DFT results

interstitial hydrogen near the interface between Al2O3 and Ge(001), 0.7 Å into the amorphous Al2O3 from interface 1, the upper (001) face of Ge against Al2O3, bonded to 1 O at charge +1, bonded to 1 O at charge -1; HISS (remark: one site in one model; includes a wider rearrangement of the stack; the H stays a proton, with its electrons on the stack's own atoms; its depth differs with its charge; the same calculation in HSE06 missed its lab check); ε(+1/-1) − E_VBM, Ge 0.58 eV
single Ge vacancy in the near-interface region of GeO2 on (001)-oriented Ge, d = 2.1 Å into Ge from interface 1, 4 bonded Ge neighbours; HSE06 (remark: one site in one model; a metastable level; includes a wider rearrangement of the stack; its rebonding leaves an atom further out short of a bond; not converged with the cell's size; this method missed its lab check); ε(-3/-4) − E_VBM, Ge 0.65 eV; thermodynamic transition level (-3/-4), energy below the conduction band minimum of Ge 0.02 eV; thermodynamic charge-state transition energy (-3/-4) measured from the valence band top of amorphous GeO2 4.19 eV; (-3/-4) charge transition level below the CBM of amorphous GeO2 0.99 eV